Computed values

BaZnO2 (Pnma) by r2SCAN => rms displacement at 298 K (Ba, a) 0.099 Å, rms displacement at 298 K (Ba, b) 0.082 Å, rms displacement at 298 K (Ba, c) 0.096 Å, rms displacement at 298 K (Zn, a) 0.098 Å, rms displacement at 298 K (Zn, b) 0.096 Å, rms displacement at 298 K (Zn, c) 0.093 Å
boron subarsenide (B6As), mobile electrons by r2SCAN + SOC => Seebeck coefficient at 900 K (doping 1e+18 per cm³) -637 μV/K, Seebeck coefficient at 900 K (doping 1e+19 per cm³) -439 μV/K, Seebeck coefficient at 900 K (doping 1e+20 per cm³) -248 μV/K, Seebeck coefficient at 900 K (doping 1e+21 per cm³) -95 μV/K